Computed values

Task: estimate the r²SCAN result for cleavage on the (110) plane of Ag in Fm-3m (cut between atomic planes 1.45 Å apart).
Answer: dangling-bond density of the as-cut surface 50.3 per nm² and longitudinal elastic constant normal to the plane 149 GPa

Task: estimate the r²SCAN+rVV10 result for the etch step *TiF2 + HF(g) → *TiF2-F + H (on 1 O) (HF splitting its H-F bond) on fluorinated rutile TiO2(110) surface with 5.2 terminal and 5.2 bridging F atoms per nm² (site with one Ti initially coordinated to four O (1.86, 1.90, 1.90, 2.02 Å) and two F (1.97, 1.97 Å), 1.15 nm² surface cell) (remark: not checked against measurements; sensitive to the slab's thickness; the surface is metastable, as it has a lower form).
Answer: intrinsic activation energy (relative to the adsorbed reactant) 1.09 eV, transition-state energy relative to the separated reactants 0.80 eV, activation energy of the reverse reaction 0.37 eV and highest overall barrier between any state and a later state on the energy profile 1.09 eV

Task: estimate the PBE0-D3(BJ)//ωB97X-D3(BJ) result for the reaction GeCl(OH)(g) + e⁻ → GeCl⁺(g) + OH⁻(g) + e⁻ (remark: not checked against measurements).
Answer: thermochemical threshold at 0 K 10.18 eV

Q: What does B2GP-PLYP-D3(BJ)//ωB97X-D3(BJ) give for electron-impact production of Cl⁺ from gaseous BCl with neutral B and 2 free electrons in the final state (remark: not checked against measurements)?
A: The thermochemical threshold at 0 K is 18.02 eV.

Q: What does r²SCAN give for substitutional N at the O site in a-InGaZnO with In:Ga:Zn = 4:2:3 (in place of an O atom that had three In nearest neighbors at 2.07, 2.10 and 2.17 Å) (remark: a learned potential made the glass; not checked against measurements, and a related check on crystals missed; one site in one model)?
A: The reaction energy for filling the oxygen vacancy with ½N2 (charge state 0 → -1, Fermi level at the CBM, negative if favorable) is 1.50 eV and the reaction energy for filling the oxygen vacancy with ½N2 (charge state +2 → -1, Fermi level at the CBM, negative if favorable) is 2.07 eV.

Task: estimate the LDA result for vacancy-compensated Sc-doped Pca2₁ HfO2, Sc on 6.25% of cation sites and vacancies on 1.56% of O sites (film orientation (001), +1% biaxial strain, Hf30Sc2O63 simulation cell, one quasi-random structure) (remark: not checked against measurements).
Answer: average low-frequency dielectric constant at constant strain 21.8, κ along the surface normal of the film (static, fixed strain) 21.9, mean electronic dielectric constant 5.12, clamped static relative permittivity along a (long axis) 19.5, static relative permittivity ε_r along the b axis at constant strain 24.0 and low-frequency dielectric constant along [001], the polar axis, at constant strain 21.9

Task: estimate the r²SCAN+rVV10 result for tetrakis(dimethylamido)hafnium adsorbed on a-Si3N4 slab terminated by NH2 (4.3 nm⁻²) and NH (4.3 nm⁻²) (lateral cell area: 1.16 nm²) (remark: one patch of a glass that a learned potential made; the adsorbed molecule has a nearly broken bond; the slab has a lower form).
Answer: shortest adsorbate–surface N–Si distance (N of the adsorbate, Si of the surface) 1.94 Å, shortest adsorbate–surface Hf–N distance (Hf of the adsorbate, N of the surface) 2.43 Å, adsorption-induced elongation of the molecule's longest-stretched Hf-N bond 20 % and net molecular charge in the adsorbed state (Bader partitioning) -0.08 e

Task: estimate the DD-r²SCAN result for an arsenic interstitial defect (As_i) in diamond cubic Si (in the energetically most favorable arrangement on its migration route) (remark: the same calculation in r2SCAN missed its lab check).
Answer: lowest principal elastic dipole moment at charge -1 and E_F = E_v (positive sign: defect expands the lattice) 3.5 eV, intermediate principal component of the defect elastic dipole in charge state -1, Fermi energy at the valence-band maximum, positive for a defect that expands the host 6.2 eV and highest principal component of the elastic dipole tensor, P_max (charge state -1, Fermi level at the valence band maximum, positive for expansion of the host) 24.3 eV

Task: estimate the ωB97M-V/SMD//B3LYP-D4 result for the second intermediate in the aqueous cleavage of the Si-N bond of Si(NH2)3-NH2 (a cluster model of silicon nitride) by HF with acetic acid (3 further explicit waters, etchant at 1 mol/L, its parts already together, associative path; at this point: adduct).
Answer: Si-N Wiberg bond order (bond to the leaving group) 0.53, IAO atomic charge at the Si centre 1.79 e, partial charge on the leaving nitrogen from intrinsic atomic orbital analysis -0.79 e and Wiberg bond index of the newly formed Si–F bond 0.50

Task: estimate the TASK on r²SCAN geometries result for β-Ga2O3 (space group C2/m) doped with 3.2×10²¹ cm⁻³ W (8.33% substitution on the Ga sublattice) (ordered array of neutral impurities, 6 nearest-neighbor O, pure host's r2SCAN lattice, local symmetry C_s, spin-orbit coupling neglected) (remark: not checked against measurements).
Answer: electron–dopant coupling strength (RMS matrix element × cell volume, Δk = 0.87 Å⁻¹, 1.74 eV from the CB edge) 23 eV Å³

Task: estimate the LAK on r²SCAN geometries result for an O atom (bonded to 4 Zn at 1.90 to 2.03 Å) in amorphous In-Ga-Zn oxide (In:Ga:Zn = 1:3:6) (defect-free, quenched sample 4) (remark: such values missed their lab check; a learned potential made the glass).
Answer: C_Q(¹⁷O) -2.35 MHz

Q: What does r²SCAN on r²SCAN+rVV10 geometries give for the reaction B-O + NH3 → B-NH2 + H-O of one molecule with one B-O bond in borosilicate glass with four B to 15 Si (modelled as Si30B8O72) (at one 1.36 Å bond picked as typical, with the attacked B bonded to 3 O, and the leaving O to 1 B and 1 Si at an angle of 143° to the bond) (remark: not checked against measurements; the glass is a bond-switching model)?
A: The pre-reactive complex energy relative to the separated reactants (free molecule and empty glass) is -0.60 eV.

Q: What does r²SCAN + spin-orbit coupling + Boltzmann transport with a constant relaxation time give for monoclinic LaRuSi2 in P2_1/m (at the r2SCAN equilibrium geometry, lattice constants ordered b < a < c) (remark: the same calculation in r2SCAN missed its lab check on Hall coefficients for a constant mean free path; a component's sign depends on the scattering that is assumed)?
A: The directional mean of the ordinary Hall coefficient for ω_cτ ≪ 1 at 295 K (R_H < 0 for electrons) is 1.73 ×10⁻¹⁰ m³/C.

Q: What does PBEsol ΔSCF on r²SCAN+rVV10 geometries give for a C atom (in C3H10HfNO2; bonded to 2 H, N and C) of the adsorbed product of the step O-Hf(NEtMe)2(OH)* + H2O → O-Hf(NEtMe)(OH)2* + HNEtMe (earlier: Hf(NEtMe)4 binds at O-H and loses NEtMe as HNEtMe, then H2O replaces the grafted group's NEtMe with OH, releasing HNEtMe) on α-cristobalite SiO2(101) with 4.9 single silanols per nm² (coverage 0.61 per nm²) (remark: its lab check passed, but had no case like this; the product may have lower forms)?
A: The C 1s BE (vs. E_vac of the adsorbate-free surface, one-point calibration to experiment) is 291.23 eV.

Q: What does PBE0-D3(BJ)/SMD//B3LYP-D4 with no outer waters and a literature proton hydration energy give for the redox pair [Mn(HO2)2(H2O)4]⁺/[Mn(HO2)2(H2O)4]⁰ (aqueous, n = 1) (ligand, in any protonation state: peroxide) (remark: the same calculation in ωB97M-V/SMD missed its lab check; the method's mean absolute error on like measurements is 0.38 V)?
A: The standard redox potential (vs. SHE) is 0.19 V.

Task: estimate the r²SCAN + Kubo-Greenwood on PBEsol geometries result for randomly placed Si vacancies in LuSi in Cmcm (6.2 per 100 lattice sites, or 12% of the Si sites, atoms at rest, averaged over directions) (remark: not checked against measurements).
Answer: residual electrical resistivity 125 μΩ·cm and residual electrical resistivity normalized by defect concentration 20 μΩ cm per % of sites

Q: What does r²SCAN give for the hydrogen-fluorine pair (H_i–F_O) in monoclinic HfO2 (O site surrounded by 3 Hf atoms averaging 2.08 Å away, m_tot(q = +2) = 0 μB, m_tot(q = +1) = 1 μB) (remark: one charge is never the lowest (negative U); the pair isn't bound at some charges; from an extrapolated curve; such values missed their lab check)?
A: The relaxation energy in charge state +1, from the equilibrium geometry of charge state +2 is 0.54 eV and the Huang–Rhys factor on the q = +1 potential energy surface, starting from the q = +2 structure is 17.

Task: estimate the r²SCAN result for C at the (10-12)[1-210] symmetric tilt grain boundary of hcp Ru (one solute per 0.69 nm² of boundary area) (remark: this method missed its lab check).
Answer: impurity segregation energy at the preferred site with respect to an interstitial position in bulk Ru (negative = exothermic) -0.82 eV

Q: What does PBE0-D3(BJ) give for the gas-phase reaction AlMe2Cl(C2H4) → AlMe2Cl + C2H4 (remark: a ligand is only loosely held)?
A: The d(Al-C) to the leaving ligand in the reactant is 2.589 Å, the total Wiberg-Mayer bond order to the dissociating ligand is 0.26, the QTAIM charge of the leaving ligand in the reactant is 0.01 e and the vertical electronic dissociation energy (unrelaxed fragments) is 61 kJ/mol.

Q: What does RPBE//rev-vdW-DF2 give for transfer of one H atom from adsorbed cyclo[CH2CH2CH2CH2CH2CH2] to the surface, giving cyclo[CH2CH2CH2CH2CH2CH]*, on the aluminum-terminated (100) facet of RuAl?
A: The apparent activation barrier, referenced to the gas-phase reactant is 1.82 eV.

Q: What does r²SCAN give for an In atom (neighbours O at 2.13, 2.15, 2.19 and 2.21 Å; nearest metal Zn at 3.01 Å; 1.92 Å from the defect) with the most spin in its sphere at an O vacancy (charge +1; the missing O was bonded to 1 In and 2 Zn; nearest metals Zn at 1.7 Å, In at 1.9 Å, Zn at 2.3 Å, In at 3.3 Å and Zn at 3.3 Å) in InGaZnO4 (amorphous, quench rate = 270 K/ps) (remark: a learned potential made the glass; it may ionize in a larger cell; this form is never the stable one in HSE06)?
A: The N_s↑ − N_s↓ in the atom's PAW sphere is 0.122 electrons, the atomic p spin population (PAW sphere) is 0.070 electrons and the n_d↑ − n_d↓ in the atom's PAW sphere is 0.007 electrons.

Task: estimate the LAK on r²SCAN geometries result for an In atom (neighbours O at 2.01, 2.07, 2.08 and 2.13 Å; nearest metal In at 3.19 Å; 2.87 Å from the defect) at an O vacancy (charge +1; the missing O was bonded to 3 In and 1 Zn; nearest metals In at 1.7 Å, Zn at 2.4 Å, In at 2.7 Å, In at 2.9 Å and In at 2.9 Å) in In-Zn-O in the amorphous phase (In:Zn at. ratio 5:1) (remark: not checked against measurements; a learned potential made the glass; it may ionize in a larger cell; the isotropic part lacks core polarization; this form is never the stable one in HSE06).
Answer: isotropic hyperfine interaction with the indium-115 nucleus 149 MHz, principal hyperfine parameter A_ii of ¹¹⁵In (smallest in magnitude) 148 MHz, intermediate-magnitude principal value of the ¹¹⁵In hyperfine tensor 149 MHz and largest-magnitude principal value of the ¹¹⁵In hyperfine tensor 151 MHz

Q: What does r²SCAN ΔSCF on r²SCAN+rVV10 geometries give for a surface Rh atom (bonded to 9 Rh, and to S of the adsorbate; 0.1 Å above the adsorbate-free surface's top heavy atom; one of 3 alike) beside reacted COS (split into CO (on Rh) and S (on Rh)) on bare Rh(111) (coverage 1.01 per nm²) (remark: its lab check passed, but had no case like this; other products may be lower)?
A: The Rh 3d5/2 core-electron binding energy (CEBE) from E_F on a scale anchored to one measured line is 307.09 eV, the Rh 3d5/2 core-level shift with respect to the substrate line is -0.13 eV, the Rh 3d5/2 CLS in the initial-state approximation, relative to the substrate peak is -0.28 eV and the Rh 3d5/2 XPS shift due to final-state effects, measured from the substrate's own peak is 0.15 eV.

Q: What does scalar-relativistic r²SCAN give for a free pair of neutral rhodium and silver atoms (in the lowest electronic state located)?
A: The splitting between the two lowest-energy electron configurations found (R = 1 Å) is 0.14 eV, the splitting between the two lowest-energy electron configurations found (R = 1.1 Å) is 0.51 eV, the splitting between the two lowest-energy electron configurations found (R = 1.2 Å) is 0.08 eV, the splitting between the two lowest-energy electron configurations found (R = 1.3 Å) is 0.14 eV, the splitting between the two lowest-energy electron configurations found (R = 1.4 Å) is 0.18 eV and the splitting between the two lowest-energy electron configurations found (R = 1.5 Å) is 0.34 eV.

Task: estimate the r²SCAN+rVV10 result for Cu_3 cluster on the clean TiN(100) surface (lowest-energy 3D or upright configuration).
Answer: minimum intra-cluster Cu-Cu bond length 2.28 Å, shortest bond length to surface N 1.86 Å, Q_Bader of the cluster -0.03 e, net spin magnetization of the cluster by Hirshfeld partitioning 0.0 Bohr magnetons and cluster adhesion energy referenced to the unrelaxed gas-phase cluster in its supported shape (positive means bound) 3.87 eV

Task: estimate the r²SCAN ΔSCF on r²SCAN+rVV10 geometries result for a C atom (in C12H27HfO3; bonded to 3 H and C; one of 9 alike) of the adsorbed product of the step O-H* + Hf(OtBu)4 → O-Hf(OtBu)3* + tBuOH on hydroxyl-covered (0001) face of alpha-Al2O3 bearing 15.3 bridged OH groups per square nanometre (θ = 0.73 nm⁻²) (remark: not checked against measurements; the product may have lower forms).
Answer: core-level C 1s binding-energy shift (relative to C bonded to 3 H and C in gaseous Hf(OtBu)4) -1.33 eV, initial-state part of the C 1s shift (relative to C bonded to 3 H and C in gaseous Hf(OtBu)4) -0.52 eV and final-state (screening) part of the C 1s shift (relative to C bonded to 3 H and C in gaseous Hf(OtBu)4) -0.81 eV

Task: estimate the RPBE//rev-vdW-DF2 result for the bond-breaking step that turns adsorbed AlH2Cl into adsorbed AlHCl plus hydrogen adatom on Al/Ir-terminated IrAl(110) (remark: this method puts whole depositions too far uphill; a bond is so stretched that an adsorbate may be little more than its pieces).
Answer: ΔE of reaction with adsorbates at infinite separation -0.25 eV

Q: What does r²SCAN+rVV10 give for a shorted capacitor of tetragonal (P4mm) BaTiO3 (001) between Ru-ended RuAl(001) electrodes (16 cation planes thick, ending in TiO2 below and BaO above, CsCl-type RuAl strained to fit the film, abrupt single-domain model, polarized toward the top interface) (remark: not checked against measurements; the electrode is strained by up to 5.9%; carriers spilled into the film in r2SCAN+rVV10, so barriers and fields reflect a pinned band edge, not the interface)?
A: The polarisation along the film normal at mid-thickness as a proportion of its bulk value is 64 %.

Q: What does scalar-relativistic Hartree-Fock give for an isolated pair of neutral O and Sn atoms (lowest electronic state found, head-on collision, by centre-of-mass energy) (remark: not checked against measurements)?
A: The distance of closest approach at 1000 eV is 0.468 Å and the distance of closest approach at 3000 eV is 0.3017 Å.

Q: What does ωB97M-V//ωB97X-D3(BJ) give for the gas-phase dissociation AlMe(NHtBu)⁻ → Al(NHtBu) + CH3⁻ (remark: not checked against measurements)?
A: The D(0 K) is 2.55 eV.

Q: What does HSE06 give for a single vacancy (VGe) in Ge-I (total spin moment of 1 μB in the -3 charge state and 0 μB in the -4 charge state) (remark: such energies were too low in their lab check)?
A: The vertical optical transition energy for electron ionization at q = -4 is 0.11 eV and the classical (Franck-Condon) emission energy for radiative hole capture at charge -4 is 0.68 eV.

Q: What does PBEsol give for rutile TiO2 with 1 Al for Ti and 1 F for O in 8 formula units (lowest arrangement found, (001) film at 0% biaxial strain, space group Cm, the ideal rutile cell's axes a ≤ b, single domain at 0 K and fixed strain) (remark: the same calculation in r2SCAN+rVV10 missed its lab check; the cell is polar, so this may be a frozen ferroelectric's response; undoped rutile TiO2 comes out much too soft)?
A: The average static permittivity ⟨ε_s⟩ is 112, the static relative permittivity along the film normal is 169, the total (electronic + ionic) dielectric constant along a is 83.8, the static dielectric constant along b is 83.8 and the zero-frequency relative permittivity for E ∥ c is 168.